DFT-r2SCAN run on MgB2O4 [C2/c, no. 15] finished: 1D u_rms(Mg) at 0 K = 0.050 Å, 1D u_rms(B) at 0 K = 0.049 Å, 1D u_rms(O) at 0 K = 0.048 Å
DFT-r2SCAN run on L12 ScIr3 finished: 1D u_rms(Sc) at 0 K = 0.042 Å, 1D u_rms(Ir) at 0 K = 0.028 Å
r2SCAN+U run on Cu2NiSnO4 [P2/m, no. 10] finished: 1D u_rms(Cu) at 0 K = 0.050 Å, 1D u_rms(Ni) at 0 K = 0.039 Å, 1D u_rms(Sn) at 0 K = 0.031 Å, 1D u_rms(O) at 0 K = 0.052 Å
DFT-r2SCAN run on Zr2InC MAX phase [P63/mmc] finished: 1D u_rms(Zr) at 0 K = 0.032 Å, 1D u_rms(In) at 0 K = 0.040 Å, 1D u_rms(C) at 0 K = 0.053 Å
r2SCAN+rVV10 run on Sr2CuO2I2 [I4/mmm] finished: 1D u_rms(Sr) at 0 K = 0.041 Å, 1D u_rms(Cu) at 0 K = 0.041 Å, 1D u_rms(O) at 0 K = 0.060 Å, 1D u_rms(I) at 0 K = 0.042 Å
DFT-r2SCAN run on SrGaF5 [C2/c] finished: 1D u_rms(Sr) at 0 K = 0.041 Å, 1D u_rms(Ga) at 0 K = 0.039 Å, 1D u_rms(F) at 0 K = 0.072 Å
DFT-r2SCAN run on Nb7Ru6B8 [P6/m] finished: 1D u_rms(Nb) at 0 K = 0.030 Å, 1D u_rms(Ru) at 0 K = 0.031 Å, 1D u_rms(B) at 0 K = 0.055 Å
DFT-r2SCAN run on monoclinic MgB12C2 finished: 1D u_rms(Mg) at 0 K = 0.053 Å, 1D u_rms(B) at 0 K = 0.049 Å, 1D u_rms(C) at 0 K = 0.046 Å
r2SCAN+rVV10 run on AgAlSiSe4 [I-4] finished: 1D u_rms(Ag) at 0 K = 0.051 Å, 1D u_rms(Al) at 0 K = 0.054 Å, 1D u_rms(Si) at 0 K = 0.049 Å, 1D u_rms(Se) at 0 K = 0.045 Å
r2SCAN+rVV10 run on AcSI [R-3m, no. 166] finished: 1D u_rms(Ac) at 0 K = 0.034 Å, 1D u_rms(S) at 0 K = 0.052 Å, 1D u_rms(I) at 0 K = 0.046 Å
r2SCAN+rVV10 run on Zn3TeSe2 [Cc, no. 9] finished: 1D u_rms(Zn) at 0 K = 0.049 Å, 1D u_rms(Te) at 0 K = 0.038 Å, 1D u_rms(Se) at 0 K = 0.042 Å
DFT-r2SCAN run on ordered Ba1.5Ca0.5Sn [Ibam, no. 72] finished: 1D u_rms(Ba) at 0 K = 0.047 Å, 1D u_rms(Ca) at 0 K = 0.057 Å, 1D u_rms(Sn) at 0 K = 0.045 Å
r2SCAN+rVV10 run on Pa2N3Cl [C2/m, no. 12] finished: 1D u_rms(Pa) at 0 K = 0.026 Å, 1D u_rms(N) at 0 K = 0.056 Å, 1D u_rms(Cl) at 0 K = 0.056 Å
DFT-r2SCAN run on VFeSb [F-43m, no. 216] finished: 1D u_rms(V) at 0 K = 0.042 Å, 1D u_rms(Fe) at 0 K = 0.040 Å, 1D u_rms(Sb) at 0 K = 0.033 Å
r2SCAN+U run on LaCoSeO6 [P312, no. 149] finished: 1D u_rms(La) at 0 K = 0.034 Å, 1D u_rms(Co) at 0 K = 0.034 Å, 1D u_rms(Se) at 0 K = 0.031 Å, 1D u_rms(O) at 0 K = 0.054 Å
DFT-r2SCAN run on Ti8ON4 [P-4m2] finished: 1D u_rms(Ti) at 0 K = 0.041 Å, 1D u_rms(O) at 0 K = 0.051 Å, 1D u_rms(N) at 0 K = 0.050 Å